DFT results

Formula  Space group  Method  Result
Sn2In2Ba  I4/mmm  r²SCAN  unscreened plasma energy of free electrons 4.76 eV; lowest plasmon 10.90 eV; plasmonic quality −ε1/ε2 at 633 nm 0.02; sunlight absorbed by an opaque piece 38 %; daylight through a 10 nm film 16 %; width of hyperbolic range 0.00 eV
In2Cu9Zr  R-3m  r²SCAN  unscreened plasma energy of free electrons 4.11 eV; least unscreened plasma energy over polarisations 3.71 eV; lowest plasmon 12.79 eV; plasmonic quality −ε1/ε2 at 633 nm 0.59; sunlight absorbed by an opaque piece 30 %; daylight through a 10 nm film 23 %
Cu2Ba3Ge4  C2/m  r²SCAN  unscreened plasma energy of free electrons 2.69 eV; least unscreened plasma energy over polarisations 1.51 eV; lowest plasmon 11.17 eV; sunlight absorbed by an opaque piece 57 %; daylight through a 10 nm film 42 %; width of hyperbolic range 0.00 eV
InBa3O  Pm-3m  r²SCAN+rVV10  unscreened plasma energy of free electrons 2.84 eV; lowest plasmon 6.22 eV; sunlight absorbed by an opaque piece 58 %; daylight through a 10 nm film 47 %; mean interband ε2 from 800 to 2500 nm 10